{"compound": "amorphous phase of InGaZnO₄ (3 K/ps quench)", "system": "O atom (bonded to 2 In and 1 Ga; 2.83 Å from the defect) at interstitial H (charge +1; as a hydroxyl; nearest metals Ga at 2.5 Å, Ga at 2.6 Å, In at 2.6 Å, In at 2.7 Å and In at 2.7 Å)", "method": "HSE06 on r²SCAN geometries", "remark": "such values missed their lab check; a learned potential made the glass", "NQCC C_Q for ¹⁷O [MHz]": 3.94}